Simulation summary

La3Si5 (P-62c) | r2SCAN | volume per atom: 24 A^3/atom
V3BaO8 (P21/m) | HSE06 | magnetic moment: 0.0 μ_B/atom
Ga4Eu (I4/mmm), (112)-oriented surface | r2SCAN | surface formation energy: 0.7 J/m^2
bismuth indate (Pna21) | r²SCAN+rVV10 | formation enthalpy: -1.6 eV/atom